We ran RPBE on diffusion of the Si self-interstitial along the (114)[1-10] symmetric tilt grain boundary in C11b WSi2 (remark: not checked against measurements) and found that its segregation energy from the same defect in bulk WSi2 (negative if bound) is -3.47 eV.